- the coincidence interface of IrAl(110) with O-terminated α-quartz SiO2(0001), matched at 10:6 surface cells, rotated by 0°, SiO2 strained by 1.4% and -0.6%: GGA-PBEsol (remark: the same calculation in r2SCAN missed its lab check; an idealized interface; a lower structure may exist; the partner has distorted; the bare oxygen-rich face may have a lower form) work of adhesion 4.95 J m⁻², work of separation with each face keeping its interfacial atoms 6.03 J m⁻²
- the coincidence interface of Al-terminated θ-CuAl2(001) with two sheets of graphene, matched at 3:20 surface cells, rotated by 15°, graphene strained by 3.5% and -0.4%: r²SCAN (remark: this method missed its lab check; an idealized interface; the partner is strained, as a thick film wouldn't be; a lower structure may exist) work of adhesion 0.07 J m⁻²
- hcp Ru(0001) / D022 Al3Ti(112) junction, listed from the bottom up, matched at 13:3 surface cells, strained by up to 2%, each crystal's close-packed rows turned from the last one's by 21°: r²SCAN (remark: this method missed its lab check; an idealized interface; it has moments that may be an artifact) work of adhesion between lower ruthenium and upper Al3Ti 4.13 J m⁻²
- bcc Mo(110) / 1 atomic plane of hcp Ru(0001) / bcc Mo(110) junction, listed from the bottom up, matched at 14:15:14 surface cells, strained by up to 1.8%, each crystal's close-packed rows turned from the last one's by 11° then 11°: GGA-PBEsol (remark: the same calculation in r2SCAN missed its lab check; an idealized interface; a layer is distorted or partly rebuilt) Wad of the Ru/upper Mo interface 5.22 J m⁻²